Calculated properties

According to r2SCAN+rVV10, C2/c LaNbO₄(010) with a Fm3̄m Au(110) overlayer has a shortest distance across of 2.28 Å and an interface dipole of 0.773 eV.